{"compound": "GeScSbSe₄", "space_group": "I4̄m2", "system": "ε_[001] = -1.2%, uniaxial", "method": "DFT-PBEsol", "E_strained − E_unstrained [meV atom⁻¹]": 1.468, "σ (uniaxial, tension positive) [GPa]": -1.661}
{"compound": "Ti₂NTe", "space_group": "Pmm2", "system": "cell parameters taken from Hf₂NTe", "method": "DFT-PBE", "average nearest-neighbour interatomic distance [Å]": 2.430, "d_avg (Ti site to first-shell neighbours) [Å]": 2.361}